gas-phase dissociation AlMe(NMe3)⁺ → AlMe + NMe3⁺ | ωB97M-V//ωB97X-D3(BJ) (remark: not checked against measurements) | dissociation energy at 0 K: 2.23 eV
gas-phase dissociation MoCp2F2⁺ → MoCpF2⁺ + Cp | ωB97M-V//ωB97X-D3(BJ) (remark: not checked against measurements; a ground state's spin is unsure) | dissociation energy at 0 K: 3.20 eV
gas-phase dissociation Mo(NMe2)3⁺ → Mo(NMe2)2⁺ + NMe2 | ωB97M-V//ωB97X-D3(BJ) (remark: not checked against measurements; a ground state's spin is unsure) | dissociation energy at 0 K: 3.23 eV
gas-phase dissociation BH2(iPr)⁺ → BH2 + iPr⁺ | ωB97M-V//ωB97X-D3(BJ) (remark: not checked against measurements) | dissociation energy at 0 K: 1.96 eV
gas-phase dissociation InMe2(SH)⁺ → InMe2 + SH⁺ | ωB97M-V//ωB97X-D3(BJ) (remark: not checked against measurements) | dissociation energy at 0 K: 5.21 eV
RuF2(NH2)⁻(g) → RuF(NH2)(g) + F⁻(g) | ωB97M-V//ωB97X-D3(BJ) (remark: not checked against measurements) | dissociation energy at 0 K: 2.65 eV
gas-phase Br-loss channel [RhOBr2]⁺ → [RhOBr]⁺ + Br | ωB97M-V//ωB97X-D3(BJ) (remark: not checked against measurements; a ground state's spin is unsure) | dissociation energy at 0 K: 1.80 eV
the gas-phase dissociation NbFCl4⁻ → NbCl4⁻ + F | ωB97M-V//ωB97X-D3(BJ) (remark: not checked against measurements) | dissociation energy at 0 K: 5.11 eV
gas-phase F-loss channel [SnF(OH)3]⁺ → [Sn(OH)3]⁺ + F | ωB97M-V//ωB97X-D3(BJ) (remark: not checked against measurements) | dissociation energy at 0 K: 1.78 eV
breakup of free SeCl(NH2)⁺ into the NH2⁺ fragment ion and its neutral partner SeCl | ωB97M-V//ωB97X-D3(BJ) (remark: not checked against measurements) | dissociation energy at 0 K: 4.98 eV
gas-phase dissociation Si(OEt)2⁻ → Si(OEt)⁻ + OEt | ωB97M-V//ωB97X-D3(BJ) (remark: not checked against measurements; a structure keeps a stray imaginary mode; more diffuse functions might bind the anion more; the ion is at best metastable) | dissociation energy at 0 K: 4.11 eV
CrO2⁻ formation by gas-phase elimination of atomic O from CrO3⁻ | ωB97M-V//ωB97X-D3(BJ) (remark: not checked against measurements; unsure, as CCSD(T) disagrees; the double hybrid and the other functionals disagree) | dissociation energy at 0 K: 5.41 eV
MoF4(OH)⁻(g) → MoF3(OH)(g) + F⁻(g) | ωB97M-V//ωB97X-D3(BJ) (remark: not checked against measurements) | dissociation energy at 0 K: 3.91 eV
gas-phase dissociation MoEtCl3⁻ → MoCl3 + C2H5⁻ | ωB97M-V//ωB97X-D3(BJ) (remark: not checked against measurements) | dissociation energy at 0 K: 4.77 eV
the gas-phase dissociation RhO⁻ → Rh + O⁻ | ωB97M-V//ωB97X-D3(BJ) (remark: not checked against measurements; unsure, as CCSD(T) disagrees; may be wrong, to judge by measurements; a ground state's spin is unsure; an atom's spin-orbit lowering may be too small) | dissociation energy at 0 K: 3.78 eV
breakup of free Ga(SiCl3)Cl2⁺ into the SiCl3⁺ fragment ion and its neutral partner GaCl2 | ωB97M-V//ωB97X-D3(BJ) (remark: not checked against measurements) | dissociation energy at 0 K: 0.84 eV
the gas-phase dissociation AsClBr2⁻ → AsBr2 + Cl⁻ | ωB97M-V//ωB97X-D3(BJ) (remark: not checked against measurements) | dissociation energy at 0 K: 1.48 eV
gas-phase dissociation Si(NHMe)⁺ → Si + NHMe⁺ (rearranged) | ωB97M-V//ωB97X-D3(BJ) (remark: not checked against measurements) | dissociation energy at 0 K: 3.69 eV
gas-phase dissociation GeH2(OMe)⁺ → GeH(OMe)⁺ + H | ωB97M-V//ωB97X-D3(BJ) (remark: not checked against measurements) | dissociation energy at 0 K: 3.21 eV
gas-phase reaction SnF(OH)⁻ → SnF⁻ + OH | ωB97M-V//ωB97X-D3(BJ) (remark: not checked against measurements) | dissociation energy at 0 K: 3.81 eV
loss of O⁺ from gas-phase RuO2(OH)⁺ leaving neutral RuO(OH) | ωB97M-V//ωB97X-D3(BJ) (remark: not checked against measurements; a ground state's spin is unsure) | dissociation energy at 0 K: 8.02 eV
gas-phase dissociation HfMeF3⁺ → HfF3 + CH3⁺ | ωB97M-V//ωB97X-D3(BJ) (remark: not checked against measurements) | dissociation energy at 0 K: 3.20 eV
reaction ScH3⁺(g, rearranged) → ScH2(g) + H⁺(g) | ωB97M-V//ωB97X-D3(BJ) (remark: not checked against measurements) | dissociation energy at 0 K: 9.19 eV
gas-phase dissociation 4-CF3C6H4NH2⁺ → C7H6F2N⁺ (SMILES Nc1ccc([C](F)F)cc1) + F, parent molecule: 4-(trifluoromethyl)aniline | ωB97M-V//ωB97X-D3(BJ) (remark: not checked against measurements) | dissociation energy at 0 K: 3.05 eV